DFT results

Crystal & Space group & Method & ΔH$_{f}$ [eV per atom] \\
\hline
MoCrB & Pnma, #62 & r2SCAN meta-GGA & -0.32 \\